Computed values

| formula | space group | system | method | remark | result |
|---|---|---|---|---|---|
| cubic InP | No. 216 | Bi-for-In substitution, net spin moment: 0 μB for charge +2, 1 μB for charge +1 | DD-r2SCAN | such values missed their lab check | vertical photoluminescence energy for electron capture at charge +2 1.02 eV; Franck-Condon photoionization energy for electron release from charge +1 1.41 eV; vertical photoluminescence energy for hole capture at charge +1 0.07 eV; E_abs for hole photoemission to the valence band from q = +2 (vertical) 0.46 eV |
| amorphous In-Ga-Zn-O (In:Ga:Zn = 5:1:6) | - | O atom (neighbours Zn at 1.90 Å (which has 3 O), Zn at 1.91 Å (3 O), Zn at 1.98 Å (5 O), In at 2.23 Å (5 O); 3.08 Å from the defect) at an O vacancy (charge +2; the missing O was bonded to 4 Zn; nearest metals Zn at 2.5 Å, Zn at 2.6 Å, Zn at 2.6 Å, Zn at 2.9 Å and Zn at 3.0 Å) | LAK ΔSCF on r2SCAN geometries | not checked against measurements; a learned potential made the glass; without the cell's charged background, about 0.2 eV higher per unit of positive charge | ΔBE(O 1s) relative to the O mean in the defect-free film 0.58 eV |
| free-standing TiO₂(110) thin film (rutile, P42/mnm, 6 cation layers) | - | 2×1 lateral cell (38 Å²), no adsorbates, 1 substitutional Hf at Ti sites, dopants in the film centre | r2SCAN on r2SCAN+rVV10 geometries | not checked against measurements | solution energy (taking up monoclinic HfO2 and giving off rutile TiO2) 0.571 eV per Hf; size of the change in the vacuum-level discontinuity caused by doping 0.22 eV |
| β-Ga₂O₃ | No. 12 | Zn-for-Ga substitution paired with a Si-for-Ga substitution, charge 0, on the Ga site with 4 O at 1.84 to 1.87 Å, atom: O with 1 Si at 1.62 Å, 1 Ga at 1.97 Å and 1 Zn at 1.99 Å, 1.6 Å from the defect | HSE06 ΔSCF on r2SCAN geometries | such values missed their lab check | O 1s core-level shift relative to the same site in the perfect crystal 0.21 eV; O 1s XPS chemical shift vs. the mean of all oxygen sites in the defect-free crystal 0.34 eV |
| loss of one H atom from adsorbed CH₃CH₂CH₂C to the Rh(100) surface, leaving CH₃CH₂CHC* and H* | - | - | r2SCAN+rVV10//rev-vdW-DF2 | the same calculation in rev-vdW-DF2 missed its lab check | activation barrier relative to the adsorbed reactant 0.58 eV |
| Hf₀.₅Zr₀.₅O₂:Mg (Pca2₁, 6.25% cation-site substitution, 3.12% of O sites vacant for charge balance) | - | Hf₁₅Zr₁₅Mg₂O₆₂ SQS supercell, one configuration, matched to the polar phase's (001) plane at -2% biaxial strain, own lowest-energy orientation | PBEsol | not checked against measurements | energy relative to the polar orthorhombic Pca2_1 film -24.5 meV per formula unit |
| IrO₂ (iridium oxide) | No. 136 | Mo-for-Ir substitution, chemical potentials bounded by the elemental phases or spontaneous vacancy formation, competing compounds not considered | r²SCAN | not checked against measurements | heat of solution of bulk molybdenum at the Ir-rich limit -3.39 eV; heat of solution of bulk molybdenum at the O-rich limit -6.25 eV |
| θ-Al₂O₃ | No. 12 | O-site vacancy paired with a Hf-for-Al substitution, charge 0, spin 1/2, on the Al site with 6 O at a mean 1.93 Å and the O site with 3 Al at a mean 1.79 Å, about Cs symmetry, nucleus: O with 3 Al at 1.79 to 2.03 Å and 1 Hf at 2.15 Å, 2.15 Å from the atom with the most spin, mean of 2 alike | r2SCAN on HSE06 geometries | in a test radical the isotropic part was over 25% off the all-electron value | ¹⁷O isotropic hyperfine coupling constant -3.35 MHz; ¹⁷O anisotropic hfi parameter (A∥ − a)/2 -2.18 MHz |
| CHF₃/AlN(101̄0) adsorption system with a bare substrate | - | coverage 1.08 × 10¹⁴ cm⁻², molecular state | r2SCAN+rVV10 | - | shortest bond length between an F atom of the adsorbate and an Al atom of the surface 2.19 Å; largest change in C-F bond length on adsorption 0.044 Å; largest change in C-H bond length on adsorption 0.001 Å |
| the aqueous cleavage of the Si-Si bond of SiF2-Si on an edge of a ten-atom cage cut from silicon and capped with H, as on a (100) face (a cluster model of silicon) by F⁻ with NH4⁺ | - | 3 further explicit waters, etchant at 1 mol/L, its parts already together, associative path | ωB97M-V/SMD//B3LYP-D4 | this method missed its lab check | electronic energy of the reactant complex relative to the isolated reactants -51.9 kJ/mol; electronic energy of the first saddle point (Si–F bond formation) measured from the separated reactants -53.1 kJ/mol; electronic energy of formation of the first intermediate (adduct) from the isolated reactants -81.7 kJ/mol; electronic energy of the second intermediate (bond cleaved, new group on the central atom) relative to the separated reactants -28.6 kJ/mol; electronic energy of TS3 (Si–O bond formation) relative to separated reactants -34.4 kJ/mol; ΔEel of INT3 relative to the separated reactants, bond broken and new group on the center -41.0 kJ/mol |
| gaseous Ta(O)Me | - | name: methyloxotantalum | binary-encounter-Bethe (BEB) theory on G0W0 levels//ωB97X-D3(BJ) | not checked against measurements; spin-contaminated | σ_ion (total, electron impact, 50 eV) 10.3 Å²; σ_ion (total, electron impact, 70 eV) 10.7 Å²; σ_ion (total, electron impact, 100 eV) 10.2 Å²; σ_ion (total, electron impact, 200 eV) 8.08 Å²; σ_ion (total, electron impact, 500 eV) 4.75 Å²; σ_ion (total, electron impact, 1000 eV) 2.88 Å² |
| surface step SiH₃CH₃* → SiH₂CH₃* + H* on the Ni termination of δ-Ni₂Si(100) (cell axes b < a < c) covered beforehand with 7.6 CH₃ per nm² | - | lateral cell area: 1.05 nm² | harmonic transition-state theory on r2SCAN+rVV10//rev-vdW-DF2 | the same calculation in rev-vdW-DF2 missed its lab check on clean surfaces' barriers; the surface itself rearranges; the layer rearranges into a higher form than its reference, and a lower one may exist; the search may have missed a lower arrangement of the layer; getting through the layer probably has a higher barrier | log₁₀(k_−1/s⁻¹), reverse step, per site with θ = 1 for each reacting adsorbate, T = 300 °C 10.8 |
| a Ge dangling bond (backed by three O) with Sb in place of the Ge near the interface of GeO2 on Ge(001) | - | 3.6 Å into the amorphous GeO2 from interface 2 | r²SCAN | one site in one model; a nearby site is lower; a lower state of another sort isn't counted; not checked against measurements | passivation reaction energy (negative if exothermic) exchanging atoms with rhombohedral Sb and Ge (Fermi level at mid-gap of Ge) -0.66 eV |
| scission of surface-bound Mo(C₆H₆)₂ into surface-bound Mo(C₆H₆) and C₆H₆ on Mo(321) | - | - | harmonic transition-state theory on RPBE//rev-vdW-DF2 | close to its periodic image, so may depend on the cell's size; the barrier may be too low, as DFT didn't follow the whole path; DFT didn't follow the whole path; an earlier saddle may be higher | log10 of the reaction probability per gas-surface collision at 300 °C 0.0 |
| HfZrO₄ (hafnium zirconium oxide) | No. 7 | Ta-for-Hf substitution paired with a Si-for-Hf substitution, polar orthorhombic phase, Hf and Zr in alternate (001) planes, charge 0, spin 1/2, about C1 symmetry, nucleus: Zr with 7 O at 2.06 to 2.26 Å, 3.35 Å from the atom with the most spin | DD-PBE0 on HSE06 geometries | hardly checked against measurements for such a metal; this charge is never the stable one; the isotropic part lacks core polarization | ⁹¹Zr dipolar hyperfine term T (A∥ = a_iso + 2T) -0.82 MHz |
| interfacial Se in the Cu(111)/N-TiN(111) coincidence interface (N-terminated TiN) | - | solute on the most open Cu site, one per 0.66 nm², 4:3 cell match, 30° rotation, TiN strain -2.4% and -2.4% | r²SCAN | not checked against measurements; an idealized interface, with no sites tried inside the TiN | impurity segregation energy with respect to the substitutional position in bulk Cu (negative = attractive) 0.28 eV |
| aqueous cleavage of the Si-O bond of Si(OH)2-O in the ring Si(OH)2O(SiH2O)3 (a cluster model of SiO2) by HF2⁻ with NH4⁺ | - | 1 M pre-complexed etchant, +3 explicit H2O, associative route | LC-ωPBE-D3(BJ)/SMD//B3LYP-D4 | this method missed its lab check; in ωB97M-V/SMD it lies below a neighboring minimum, so is no barrier from that side | ΔG‡(TS2, H transfer) measured from the separated reactants at 25 °C 39.5 kJ/mol |
| bare β-Si3N4(0001) | - | surface N atom (bonded to H and 2 Si; 0.3 Å below the adsorbate-free surface's top heavy atom) beside reacted H2 (split into H (on N) and H (on Si)), coverage 0.67 per nm² | PBEsol ΔSCF on r2SCAN+rVV10 geometries | its lab check passed, but had no case like this; the surface is metastable, as it has a lower form; other products may be lower | BE(N 1s) relative to E_vac of the surface prior to adsorption (single-line experimental calibration) 404.32 eV; N 1s relative binding energy (substrate line set to zero) 1.51 eV |
| reaction Ru(acac)2(CO)₂* → Ru(CH₃C(O)CHC(CH₂)O)(acac)(CO)₂* + H* on Ru(0001) precovered with 23.9 B per nm² | - | 1.59 nm² cell, acac: acetylacetonate | harmonic transition-state theory on RPBE//rev-vdW-DF2 | the surface itself rearranges; the search may have missed a lower arrangement of the layer; may be too fast, as any rise to the separated fragments isn't counted | log10 of the reaction probability per gas-surface collision at 300 °C -22.6 |
| gas-phase dissociative electron attachment e⁻ + Y(NH2)(OEt)2 → Y(NH2)(OEt)⁻ + OEt | - | - | B2GP-PLYP-D3(BJ)//ωB97X-D3(BJ) | not checked against measurements; a structure keeps a stray imaginary mode | thermochemical onset at 0 K 4.07 eV |
| monoclinic HfO₂ | No. 14 | H in an interstitial position paired with an In-for-Hf substitution, total magnetic moment 1 μB for q = -1 and 0 μB for q = -2, metastable configuration at q = -2 | r²SCAN | one charge is never the lowest (negative U); the pair isn't bound at some charges; one charge would lose its carrier to a band; from an extrapolated curve; such barriers missed their lab check, and real ones can be far lower | Marcus electron-capture barrier, q = -1 0.32 eV |
| antimony replacing one aluminum atom in the outermost layer of the (110) surface of RuAl terminated by aluminum and ruthenium | - | - | r2SCAN+rVV10 on rescaled rev-vdW-DF2 geometries | the same calculation in rev-vdW-DF2 missed its lab check on pure metals; the slab may have a lower magnetic state | formation energy of substitutional Sb at the Al site relative to SbH₃(g) − 3/2 H₂(g) and Al(s) -1.74 eV; segregation energy E_seg with respect to the same type of site at a depth of 4.2 Å (negative if this site is favoured) -1.39 eV |
| amorphous SiO2 with 4.1 F per nm² | - | etch step (*O)SiF3 + H2O(g) → *OH + SiF3(OH)(g) (H2O breaking the last Si-O back bond; once the site has reacted with 2 HF), at the Si that starts bonded to F at 1.56, F at 1.57, F at 1.57 and O at 1.60 Å, whose 1.60 Å bond breaks, 1.45 nm² cell | HSE06-D3(BJ)//r2SCAN+rVV10 | one edge is a state of the slab's back; one patch of a glass that a learned potential made; one site of one small amorphous model; the surface is metastable, as it has a lower form | theoretical energy gap Eg of the thin slab with its surface states prior to the reaction 7.71 eV; slab HOMO energy vs. vacuum before the reaction step -9.67 eV; LUMO level of the slab before the etch step (E_vac = 0) -1.96 eV; theoretical electronic gap of the thin slab model at the TS geometry, counting surface states 7.64 eV; theoretical thin-slab band gap including surface states after the reaction step and removal of any gaseous product 7.60 eV; vacuum-aligned highest occupied level of the product slab, free of gaseous products -9.44 eV |
| argutite (GeO₂) | - | Au-for-Ge substitution, charge 0, spin 1/2, about C2h symmetry, nucleus: Ge with 6 O at 1.82 to 1.93 Å, 2.94 Å from the atom with the most spin, mean of 2 alike | PBEsol on HSE06 geometries | - | CQ(⁷³Ge) -23.4 MHz; net unpaired spin inside the atomic Voronoi polyhedron 0.001 electrons |